First-principles data

According to LDA, HfZr$_3$I$_8$ in No. 160 (remark: doubtful: it includes the strain energy of another functional's geometry) has a heat of formation of -1.27 eV/atom.
According to PBEsol, In$_2$Ga$_3$AsBi$_4$ in No. 160 has a heat of formation of 0.02 eV/atom.
According to PET-OMat-S (machine-learned potential), SrCa$_2$TeSe$_2$ in No. 8 has a heat of formation of -1.89 eV/atom.
According to optB88-vdW, SnPb$_3$C$_2$Ge$_2$ in No. 25 (remark: doubtful: it includes the strain energy of another functional's geometry) has a heat of formation of 0.91 eV/atom.
According to vdW-DF-cx, Ni$_6$Au$_3$Zn$_2$Cu in No. 12 (remark: doubtful: it includes the strain energy of another functional's geometry) has a heat of formation of -0.03 eV/atom.
At the TPSS level, Si4C3Ge in I-42m (remark: doubtful: it includes the strain energy of another functional's geometry) shows a heat of formation of 0.06 eV/atom.
According to HSE06, In$_2$GaAsBi$_2$ in No. 119 has a heat of formation of -0.13 eV/atom.
At the HSE06 level, Y$_2$HfNiCu$_2$Al$_3$ in No. 38 shows a heat of formation of -0.51 eV/atom.